| Formula | Space group | Case | Functional | Remark | Al 2p binding energy shift with respect to the pristine bulk [eV] |
|---|---|---|---|---|---|
| wurtzite aluminum nitride | P6₃mc | vacant N site complexed with a S atom occupying a N lattice site (Va(N)–S(N)), charge 0, atom: Al with 2 N at 1.89 to 1.90 Å, 1 S at 2.31 Å and 1 Al at 2.54 Å, 1.7 Å from the defect | HSE06 ΔSCF on r2SCAN geometries | such values missed their lab check, which had only other elements | -0.80 |